spinel MgSc2Se4 (Fd-3m), (100) face, another cut | r2SCAN+rVV10 (remark: may be polar) | surface energy: 0.84 J/m2
CdAl5O8 (F-43m), (111) face | r²SCAN (remark: perhaps lowered by a distortion) | surface energy: 0.50 J/m2
Sr2Bi2O2S3 (C2/m), (20-1) surface | r2SCAN+rVV10 | surface energy: 0.49 J/m2
Ba2Ag2Sn (C2/c), (110) face | r2SCAN+rVV10 | surface energy: 0.73 J/m2
Sc2GeSe (I41/amd), (101) face | r²SCAN | surface energy: 0.95 J/m2
Ti5MoN6 (C2/m), (10-1) face | r²SCAN | surface energy: 1.38 J/m2
Li3Ho5S8 (R-3m), (01-15) surface | r²SCAN | surface energy: 0.81 J/m2
SrBi2O6 (P-31m), (10-12) face | r²SCAN | surface energy: 1.03 J/m2